First-principles data

Ba(OCN)I [Pnma, orthorhombic] / r2SCAN shifted to the HSE06 gap + spin-orbit coupling / real part of the refractive index for E ∥ a at 589 nm 1.84 / b-axis refractive index at 589 nm 1.84 / nc(589 nm) 2.01
TiV3O8 [Cc, monoclinic] / r2SCAN+U / bulk/shear modulus ratio 2.75 / speed of sound (longitudinal) 7.99 km/s / transverse acoustic velocity 3.96 km/s / vm 4.44 km/s / Debye temperature TD 584 K / minimum lattice thermal conductivity κ_min 1.7 W/m·K
Ni7P3 [R-3, rhombohedral] / r2SCAN / unscreened Drude plasma energy 2.71 eV / smallest eigenvalue of the unscreened plasma frequency tensor 2.60 eV / lowest plasmon excitation energy 20.86 eV / −ε1/ε2 at 633 nm 0.21 / absorptance averaged over the solar spectrum in the opaque limit 43 % / VLT (10 nm film) 32 %
V2IrPt8 [C2/m] / r2SCAN / formation enthalpy -0.3 eV per atom
Sc5PdIn4 [P4/mmm, tetragonal] / r2SCAN / volume 22 Å³ per atom
TiW4B6 [Cmmm, orthorhombic] / r2SCAN / DOS at the Fermi level (SOC included) 0.34 per eV per atom / cohesive energy with SOC 7.12 eV per atom
RbCoRhCl6 [C2, monoclinic] / r2SCAN+U+rVV10 shifted to the HSE06 gap / direct-transition absorption onset at α = 1 × 10⁴ cm⁻¹ 3.57 eV / calculated absorption onset energy minus bandgap 0.09 eV / direct-transition absorption onset at α = 10 × 10⁴ cm⁻¹ 3.64 eV / direct absorption coefficient at 589 nm 0.00 per μm / ideal solar cell efficiency for a 0.5 μm thick absorber with direct absorption only 1.0 %
La5Al2 [Ibam, orthorhombic] / r2SCAN / La 5d orbital occupancy per atom 2.3 / band center ε_5d − EF of occupied La states -1.15 eV / La 4f orbital occupancy per atom 0.1 / band center ε_4f − EF of occupied La states -0.78 eV / Al 3p orbital occupancy per atom 2.1 / band center ε_3p − EF of occupied Al states -1.30 eV
KAu4In2 [I4/mcm] / r2SCAN / unscreened Drude plasma energy 5.22 eV / smallest eigenvalue of the unscreened plasma frequency tensor 4.08 eV / lowest plasmon excitation energy 9.05 eV / −ε1/ε2 at 633 nm 0.24 / absorptance averaged over the solar spectrum in the opaque limit 32 % / VLT (10 nm film) 33 %
Ca8Pt3Au2 [Cmmm, orthorhombic] / r2SCAN / density of states at the Fermi level 0.39 per eV per atom
Na2AgPuBr8 [P2/m, monoclinic] / r2SCAN+rVV10 / magnetization M 0.0 Bohr magnetons per atom
PrCoIn5 [P4/mmm, tetragonal] / r2SCAN / net magnetic moment excluding 4f moments 0.00 μB per formula unit